| compound | method | d_min (film–substrate) [Å] | dipole-induced potential shift at the interface [eV] |
|---|---|---|---|
| TaS₂(0001) (P6₃/mmc) on MgI₂(0001) (P3̄m1) | r²SCAN+rVV10 | 3.59 | 0.283 |
| MoP(101̄1) (P6̄m2) on BaTe₃(100) (P4̄2₁m) | r²SCAN+rVV10 | 2.67 | -0.260 |
| Zr₃Al₃C₅(0001) (P6₃/mmc) on BaSnO₃(100) (Pm3̄m) | r²SCAN+rVV10 | 1.80 | -0.433 |
| LaZn(100) (Pm3̄m) on Ga₂O₃(100) (C2/m) | r²SCAN+rVV10 | 2.21 | -1.00 |